DFT results

HfZr3Se8 (space group R-3m), neutral Li interstitial, 24-atom cell, from the pure elements
functional: PET-OMAD-S+D3(BJ) (machine-learned potential)
formation energy E_f: -2.00 eV

TiNbGaC (space group P6_3mc, #186), neutral Ga interstitial (Ga_i), 32-atom cell, from the pure elements
functional: r2SCAN
formation energy E_f: 1.25 eV

Ca4LaSe5 (space group I4/mmm, #139), neutral vacant Se site (VSe) (next to 2 Ca and 4 La), 30-atom cell, from the pure elements
functional: HSE06
remark: doubtful: it includes the strain energy of another functional's geometry
formation energy E_f: 5.04 eV

Ca4MgTe5 (space group R-3m, #166), neutral vacant Te site (VTe) (site 1 of 3), 30-atom cell, from the pure elements
functional: HSE06
remark: doubtful: it includes the strain energy of another functional's geometry
formation energy E_f: 4.33 eV